r2SCAN, against HSE06's band edges gives Mg on Ga's site in ZnGa2GeN4 in Pmn21 an E_A − E_V of the dopant of 0.31 eV and a depth of the defect's deepest level from the nearer band edge of 0.31 eV.
r2SCAN, against HSE06's band edges gives Na on Mg's site in LiCuMg2Te2I2 in P-421m an E_A − E_V of the dopant of 0.83 eV and a depth of the defect's deepest level from the nearer band edge of 0.83 eV.
r2SCAN, against HSE06's band edges predicts that a Ca(La) center in La₃YSe₆ in Ia3̄, No. 206 has an E_A − E_V of the dopant of 0.49 eV and a depth of the defect's deepest level from the nearer band edge of 0.49 eV.
r2SCAN, against HSE06's band edges predicts that a Li(Zn) center in ZnInS₂Cl in P4̄, No. 81 has an E_A − E_V of the dopant of 0.49 eV and a depth of the defect's deepest level from the nearer band edge of 0.49 eV.
r2SCAN, against HSE06's band edges gives a K(Ba) center in Ba₂TiSnO₆ in Fm3̄m, No. 225 an E_A − E_V of the dopant of 0.44 eV and a depth of the defect's deepest level from the nearer band edge of 0.44 eV.
r2SCAN, against HSE06's band edges predicts that a Na(Ca) center in Ca₃CdO₄ in I4/mmm, No. 139 has an E_A − E_V of the dopant of 0.28 eV and a depth of the defect's deepest level from the nearer band edge of 0.28 eV.
r2SCAN+rVV10, against HSE06's band edges gives a Na(Ca) center in Ca₄PBr₅ in C2/m, No. 12 an E_A − E_V of the dopant of 0.75 eV and a depth of the defect's deepest level from the nearer band edge of 0.75 eV.
r2SCAN+rVV10, against HSE06's band edges predicts that a Be(B) center in CdAlBS₄ in I4̄, No. 82 has an E_A − E_V of the dopant of 0.63 eV and a depth of the defect's deepest level from the nearer band edge of 0.63 eV.